Computed values

Calculations on the (110) surface of FeNi5 in P4/mmm (6.9 Å film) with r2SCAN+rVV10 yield a net spin moment of 1.15 μB/atom.